| Crystal | Space group | Case | Theory | Remark | Result | experiment |
|---|---|---|---|---|---|---|
| ordered Sn0.3Si0.7 | #160 | -2.4% biaxial strain in the (0001) plane, other dimensions held | r²SCAN | - | average distance from each atom to its closest neighbor 2.416 Å; smallest first-neighbour distance of tin 2.505 Å; distance from tin to the furthest atom in its first coordination sphere 2.584 Å | - |
| BiTe (bismuth monotelluride) | #164 | +1.5% shear strain between [0001] and [1-100] | HSEsol | doubtful: the step to a band edge, which was taken from another method's bands, may not hold here | theoretical bandgap energy 0.00 eV | - |
| SiO2 (silicon dioxide) | #9 | -3% uniaxial strain along [100] | PBE+D3 | - | conduction-band effective mass 0.79 m0 | SiO2 (amorphous): electron mass 0.5 m_e (film, tunnelling effective mass, thermally grown thin oxide, Fowler-Nordheim tunnelling) |
| Ag4Bi | Ccce | at 1 GPa | r²SCAN | - | distance from silver to the furthest atom in its first coordination sphere 2.947 Å; ΔV/V -1.272 % | - |
| NaLaScNbO6 | #12 | - | GGA-PBEsol | - | mean atomic volume 12.6 Å^3/atom | - |
| ZrS (zirconium monosulfide) | #129 | -2.25% biaxial strain in the (001) plane, other dimensions held | SevenNet-l3i5 (machine-learned potential) | - | strain energy E_s 20.98 meV/atom; average in-plane stress (tensile positive) -8.895 GPa | - |
| PdCoGe | #194 | - | MACE-MPA-0 (machine-learned potential) | not the ground state; without LO-TO splitting | maximum zone-center phonon frequency (no LO-TO splitting) 248 cm⁻¹ | - |
| BaCd4La | #216 | - | AM05 | - | electronic density of states near the Fermi level (within about 0.2 eV) 0.677 states/eV per atom | - |
| B2 YMg | #221 | - | GGA-PBEsol | - | electronic density of states near the Fermi level (within about 0.2 eV) 1.238 states/eV per atom; average Fermi velocity 2.921 10⁵ m/s; direction-averaged Drude plasma frequency 3.782 eV; product of resistivity and electron mean free path, averaged over directions 11.20 10⁻¹⁶ Ω m² | - |
| ordered In0.2Ga0.4Al0.4Sb | #160 | +2% biaxial strain in the (0001) plane, other dimensions held | PET-MAD-S 1.6 (machine-learned potential) | - | strain energy E_s 8.523 meV/atom; average in-plane stress (tensile positive) 2.161 GPa | - |
| LuGaO3 | #12 | - | RPBE | doubtful: it includes the strain energy of another functional's geometry | formation enthalpy -2.63 eV atom⁻¹ | - |
| LaBiSc2O6 | #123 | - | r²SCAN | doubtful | direction-averaged hole mass m_h (harmonic mean) 1.610 m0 | - |